Computed values

HSE06 gives a Si–vacancy defect pair (Si(Hf)–V(O)) in monoclinic HfO2 (O site type: 3 × Hf at mean 2.08 Å, spin polarization 0 μB at q = -2 and 1 μB at q = -3, metastable minimum used for q = -2) (remark: it has rearranged away from the named sites; one charge is never the lowest (negative U); such values missed their lab check) a relaxation energy in charge state -2, from the equilibrium geometry of charge state -3 of 1.21 eV, a S (q = -2, from the q = -3 geometry) of 28, an effective vibrational energy ħΩ of the charge -2 state along the -2/-3 configuration coordinate of 38 meV and an effective vibrational energy ħΩ of the charge -3 state along the -2/-3 configuration coordinate of 32 meV. r²SCAN on HSE06 geometries predicts that C on O's site next to interstitial K in alpha-quartz SiO2 [P3221] (charge 0, spin 1/2, about C1 symmetry, nucleus: O with 2 Si at 1.61 to 1.62 Å, 2.79 Å from the atom with the most spin) (remark: in a test radical the isotropic part was over 25% off the all-electron value) has a ¹⁷O isotropic hyperfine coupling constant of -11.4 MHz and an anisotropic ¹⁷O hyperfine coupling constant b (A∥ = a + 2b) of -4.62 MHz. HSE06 on r²SCAN geometries gives a Zn atom (bonded to 4 O; 3.90 Å from the defect) at an O vacancy holding one H (charge +1; as H on metal; the missing O was bonded to 1 Ga and 3 Zn; nearest metals Ga at 1.9 Å, Zn at 2.0 Å, Zn at 2.5 Å, Zn at 2.6 Å and Zn at 3.5 Å) in amorphous Ga-Zn-O with Ga:Zn = 1:2 (remark: such values missed their lab check; a learned potential made the glass) a nuclear quadrupole coupling constant C_Q of ⁶⁷Zn of 23.4 MHz. ωB97X-D3(BJ) predicts that the gas-phase conversion of In(CH3)3 to In(SiCl3)(CH3)2 via silylation by Si2Cl6 with release of SiCl3CH3 has a ΔS_rxn at 298 K and 1 bar of 1.1 J/(mol K) and a zero-point vibrational energy contribution to the heat of reaction of 4.6 kJ/mol.